According to LC-ωPBE-D3(BJ)/SMD//B3LYP-D4, the aqueous cleavage of the Si-N bond of Si(NH2)(OH)2-NH2 (a cluster model of silicon nitride) by HF with HCl (3 further explicit waters, etchant at 1 mol/L, its parts already together, an alternative to the lowest path found, associative path) (remark: this method missed its lab check; ωB97M-V's Si-N barriers are far below those from measured etch rates) has an effective activation Gibbs energy at 25 °C (maximum rise above the lowest preceding minimum, reactants included) of 50.1 kJ mol⁻¹.
At the r2SCAN-D4/SMD//B3LYP-D4 level, the Si–O bond-breaking reaction of HF with the titanium silicate cluster SiF3-OTi(OH)3 in water (3 added explicit waters, c(etchant) = 1 mol/L, along the associative path) (remark: this method missed its lab check; the metal has fewer neighbors than in many solids, so may react far more easily than its film; the metal may hold too few waters; forms with a further bridge, which can be much lower, were left out) shows an effective activation Gibbs energy at 25 °C (maximum rise above the lowest preceding minimum, reactants included) of 42.6 kJ mol⁻¹ and a decadic logarithm of the Eyring–Polanyi rate per bond in s⁻¹ at 25 °C with etchant at 1 mol dm⁻³ of 5.3.